Computed values

Sb2Te3 in Pnma, sheet, layer count 1 | PBE+D4 | electron affinity: 4.00 eV